Formula, Case, Theory, Remark, Zero-point correction to the activation barrier [eV]
Si(100)-2×1 with the dangling bond of every dimer atom saturated by one F, "etch step (*Si)CF3 → *SiF + CF2(g) (CF2 leaving; once the site has reacted with 2 F2; C in place of the reacting Si atom), 1.18 nm² cell", r2SCAN+rVV10, other bonds change too; the saddle covers only part of the step, -0.05